At the r2SCAN shifted to the HSE06 gap level, InAsO3 (Pnma, No. 62) shows a real part of the refractive index for E ∥ a at 589 nm of 2.16, a refractive index at 589 nm for light polarized along b of 2.22 and a c-axis refractive index at 589 nm of 2.18.
At the r2SCAN+rVV10 shifted to the HSE06 gap level, CeSrK2Se4 (P2/m, No. 10) shows a 589 nm refractive index for polarization 37° off the c-axis of 2.34, a refractive index at 589 nm for light polarized along b of 2.81 and a real part of the refractive index at 589 nm with the electric field 19° off the a axis of 2.85.
According to r2SCAN shifted to the HSE06 gap, wurtz-stannite CdAg2SiS4 has a real part of the refractive index for E ∥ a at 589 nm of 2.45, a refractive index at 589 nm for light polarized along b of 2.49 and a c-axis refractive index at 589 nm of 2.52.
At the r2SCAN shifted to the HSE06 gap level, In4ZnCdO8 (R3m, No. 160) shows a n⊥c (λ = 589 nm) of 2.12 and a c-axis refractive index at 589 nm of 2.09.
At the r2SCAN shifted to the HSE06 gap level, Sc2GeS4 (Pnma, No. 62) shows a real part of the refractive index for E ∥ a at 589 nm of 3.06, a refractive index at 589 nm for light polarized along b of 3.20 and a c-axis refractive index at 589 nm of 3.12.
According to r2SCAN+rVV10 shifted to the HSE06 gap, NpLiRbBr6 (P-31c, No. 163) has a n⊥c (λ = 589 nm) of 1.81 and a c-axis refractive index at 589 nm of 1.79.
At the r2SCAN+rVV10 shifted to the HSE06 gap level, BiBa3Na3As2 (P-62m, No. 189) shows a n⊥c (λ = 589 nm) of 3.80 and a c-axis refractive index at 589 nm of 3.39.
At the r2SCAN shifted to the HSE06 gap level, BaCaAgF7 (P21/c) shows a real part of the refractive index at 589 nm with the electric field 19° off the a axis of 1.74, a refractive index at 589 nm for light polarized along b of 1.76 and a 589 nm refractive index for polarization 20° off the c-axis of 1.81.
At the r2SCAN shifted to the HSE06 gap level, grossite monocalcium dialuminate shows a refractive index at 589 nm for light polarized along b of 1.61, a 589 nm refractive index for polarization 36° off the c-axis of 1.62 and a real part of the refractive index at 589 nm with the electric field 44° off the a axis of 1.63. In experiments on it, the refractive index is 1.64 (single crystal, approximate, 0.4% Nd).
At the r2SCAN shifted to the HSE06 gap level, PuCrAcO6 (P-31c, No. 163) shows a n⊥c (λ = 589 nm) of 3.13 and a c-axis refractive index at 589 nm of 2.22.
At the r2SCAN shifted to the HSE06 gap level, PdNaF4 (P21/c, No. 14) shows an index of refraction for 589 nm light polarized perpendicular to the bc-plane of 1.73, a refractive index at 589 nm for light polarized along b of 1.95 and a c-axis refractive index at 589 nm of 2.06.
At the r2SCAN shifted to the HSE06 gap+SOC level, BiPbAgF6 (P-31c, No. 163) shows a n⊥c (λ = 589 nm) of 1.78 and a c-axis refractive index at 589 nm of 1.74.
According to r2SCAN+rVV10 shifted to the HSE06 gap, BSeCl (C2/m, No. 12) has a refractive index (589 nm, nearly ⊥ ab plane) of 1.82, a real part of the refractive index at 589 nm with the electric field 7° off the a axis of 2.11 and a refractive index at 589 nm for light polarized along b of 2.64.
According to r2SCAN+rVV10 shifted to the HSE06 gap, SnCu2TlBr8 (P-1, No. 2) has a refractive index at 589 nm normal to the ac plane of 1.82, a real part of the refractive index at 589 nm with the electric field 29° off the a axis of 2.18 and a 589 nm refractive index for polarization 36° off the c-axis of 2.30.
At the r2SCAN+U shifted to the HSE06 gap level, Mn3Rb2O4 (C2/c, No. 15) shows a refractive index at 589 nm for light polarized along b of 1.96, a real part of the refractive index at 589 nm with the electric field 32° off the a axis of 1.96 and a 589 nm refractive index for polarization 43° off the c-axis of 1.98.
According to r2SCAN shifted to the HSE06 gap, RaFe2OS2 (Pmmn) has a real part of the refractive index for E ∥ a at 589 nm of 2.44, a refractive index at 589 nm for light polarized along b of 2.28 and a c-axis refractive index at 589 nm of 2.26.
At the r2SCAN+rVV10 shifted to the HSE06 gap level, Tm2PrK3Se6 (C2/m, No. 12) shows a RI (λ = 589 nm, ⊥ ab plane) of 2.30, a refractive index at 589 nm for light polarized along b of 2.48 and a real part of the refractive index for E ∥ a at 589 nm of 2.48.
At the r2SCAN shifted to the HSE06 gap level, TiLa2O5 (Pnma, No. 62) shows a real part of the refractive index for E ∥ a at 589 nm of 2.03, a refractive index at 589 nm for light polarized along b of 2.04 and a c-axis refractive index at 589 nm of 2.04.
According to r2SCAN shifted to the HSE06 gap, Li2VAsO7C (P21/m, No. 11) has a real part of the refractive index at 589 nm with the electric field 30° off the a axis of 1.69, a refractive index at 589 nm for light polarized along b of 1.69 and a 589 nm refractive index for polarization 27° off the c-axis of 1.75.
According to r2SCAN shifted to the HSE06 gap, MgPdF4 (Cmmm) has a real part of the refractive index for E ∥ a at 589 nm of 1.61, a refractive index at 589 nm for light polarized along b of 1.56 and a c-axis refractive index at 589 nm of 1.59.
At the r2SCAN shifted to the HSE06 gap level, aluminum(III) oxide (C2/m, No. 12) shows a real part of the refractive index at 589 nm with the electric field 25° off the a axis of 1.60, a refractive index at 589 nm for light polarized along b of 1.61 and a 589 nm refractive index for polarization 10° off the c-axis of 1.63. Experimentally, Al2O3 (sapphire, R-3c) has a refractive index of 1.768 (single crystal, in the basal plane, slow axis).
At the r2SCAN+rVV10 shifted to the HSE06 gap level, Rb2Cs3Cl3F2 (I4/mmm, No. 139) shows a n⊥c (λ = 589 nm) of 1.55 and a c-axis refractive index at 589 nm of 1.54.
According to r2SCAN+rVV10 shifted to the HSE06 gap, α-caesium tetraiodocadmate (P21/m, No. 11) has a real part of the refractive index at 589 nm with the electric field 31° off the a axis of 1.92, a refractive index at 589 nm for light polarized along b of 1.93 and a 589 nm refractive index for polarization 52° off the c-axis of 1.93.
According to r2SCAN+rVV10 shifted to the HSE06 gap, Au3(AsF6)2F6 (P21/c) has a n(589 nm) nearly ⊥ bc of 1.58, a refractive index at 589 nm for light polarized along b of 1.80 and a 589 nm refractive index for polarization 8° off the c-axis of 1.85.